Computed values

We ran r2SCAN on monoclinic IrCo<sub>3</sub>La<sub>8</sub> [Cm] and found that its states at the Fermi level is 0.71 per eV per atom.

We ran r2SCAN on monoclinic SnPd<sub>8</sub>Ge<sub>2</sub> [C2/m] and found that its states at the Fermi level is 0.37 per eV per atom.

We ran r2SCAN on orthorhombic RhNiMo [Imm2] and found that its states at the Fermi level is 0.71 per eV per atom.

When monoclinic InBiS<sub>2</sub> [P2] is calculated with r2SCAN+rVV10, the states at the Fermi level is 0.13 per eV per atom.

We ran r2SCAN on Y2CoRhAl [Imm2] and found that its states at the Fermi level is 0.53 per eV per atom.

When tetragonal Zn<sub>4</sub>Cu<sub>8</sub>Sc [I4/mmm] is calculated with r2SCAN, the states at the Fermi level is 0.38 per eV per atom.

When monoclinic Ag<sub>4</sub>SrBa<sub>3</sub> [Pm] is calculated with r2SCAN, the states at the Fermi level is 0.66 per eV per atom.

When tetragonal Ga<sub>3</sub>InAu<sub>4</sub>Ba<sub>2</sub> [P-4m2] is calculated with r2SCAN, the states at the Fermi level is 0.56 per eV per atom.

We ran r2SCAN on Zr4Nb2C3Bi3 [C2/c] and found that its states at the Fermi level is 0.51 per eV per atom.

We ran r2SCAN on Zr2Co2In [P4/mbm] and found that its states at the Fermi level is 0.74 per eV per atom.

We ran r2SCAN on tetragonal Zn<sub>5</sub>AgTi<sub>4</sub> [P4/mmm] and found that its states at the Fermi level is 0.43 per eV per atom.

When orthorhombic AuPd<sub>4</sub>La [Cmmm] is calculated with r2SCAN, the states at the Fermi level is 0.47 per eV per atom.